DFT results

We ran LDA on Heusler LuPd2In and found that its ΔH_f is -0.86 eV per atom.
We ran r2SCAN on Ti2VCN2 (I4/mmm) and found that its ΔH_f is -1.49 eV per atom.
We ran PBE on Br1 Li1 O3 (No. 160) (remark: doubtful: it includes the strain energy of another functional's geometry) and found that its ΔH_f is -0.47 eV per atom. In experiments on Br1 Li1 O3 (phase not stated), the formation enthalpy is -356.4 kJ/mol (single crystal, 298 K).
We ran revTPSS on B4 magnesium selenide and found that its ΔH_f is -1.32 eV per atom. Experiment gives MgSe (NaCl type (B1), Fm-3m) a formation enthalpy of -272 kJ/mol (298 K).
When WMoN (R3m) is calculated with r2SCAN, the ΔH_f is -0.23 eV per atom.
We ran MACE-MPA-0 (machine-learned potential) on C2 K2 Mg1 O6 (No. 166) and found that its ΔH_f is -2.07 eV per atom.
We ran PET-MAD-S 1.6 (machine-learned potential) on Al2 Ga1 N1 P2 (No. 156) and found that its ΔH_f is -0.58 eV per atom.
When SnS (P42/mmc) is calculated with PET-MAD-S 1.6 (machine-learned potential), the ΔH_f is -0.14 eV per atom. Measurements on SnS (Pnma) find a formation enthalpy of -100 kJ/mol (298 K).
We ran PBEsol on Zn2AuGe (F-43m) and found that its ΔH_f is 0.13 eV per atom.
We ran optB88-vdW on B1 C1 Hf2 (No. 166) and found that its ΔH_f is -0.78 eV per atom.
When ordered Hf0.5Zr0.5C (No. 123) is calculated with PBEsol, the ΔH_f is -0.97 eV per atom.
When ordered RbI0.75Br0.25 (No. 221) is calculated with PET-OMAD-S (machine-learned potential), the ΔH_f is -1.65 eV per atom.